According to PBEsol, the (001) In2PdLa surface (Cmcm, #63) (film thickness 7.5 Å) has a work function of 3.85 eV. At the AM05 level, Au_{Cu} in CuRhZrSi2 (I-4m2, #119) (substitution level 1/5) shows an electronic density of states near the Fermi level (within about 0.4 eV) of 0.480 states/eV per atom. At the rVV10 level, Sb_{Se} (site 3 of 7) in Ga7InTeSe7 (P3m1, #156) (substitution level 1/21) (remark: doubtful) shows a total magnetization of the cell of 0.379 μB and a highest spin magnetic moment among all atomic sites of 0.052 μB. According to r2SCAN, MgGePAs (I212121) has a volume of 23.3 A^3/atom. At the PBEsol level, W_{Cr} in hashemite (CrBaO4) (substitution level 1/8) (remark: doubtful: two programs disagree under PBEsol) shows a substitution energy E_sub of -0.91 eV. According to PBE0, CaGe2O5 (Pbam) has a computed width of the largest electronic gap close to EF of 5.638 eV and a computed HOMO-LUMO gap of 5.638 eV. At the MACE-MPA-0 (machine-learned potential) level, the (110) surface of Ti4CrPd3 (P4/mmm) (8.3 Å film) shows a surface energy of 1.72 J m⁻². According to r²SCAN+D3(BJ), neutral Se_{S} (site 2 of 2) in Mo2S2SeTe (P-6m2, #187) (vs. pure elements, 36 atoms/cell) has a defect formation enthalpy ΔHf of 0.36 eV.